Calculated properties

Chevrel-phase MgMo3Se4 (P-1) by r²SCAN shifted to the HSE06 gap → index of refraction at 46° to the a-axis for a wavelength of 589 nm 4.07, principal index of refraction at λ = 589 nm with vibration direction 25° from c 4.39, index of refraction at 30° to the b-axis for a wavelength of 589 nm 4.71
Ba2ZnSn (P21/m) by r2SCAN meta-GGA → solar absorptivity of the opaque material 55 %, luminous transmittance T_lum for a 10 nm thin film 34 %, hyperbolic window width 0.00 eV, interband ε2 averaged over 800–2500 nm 18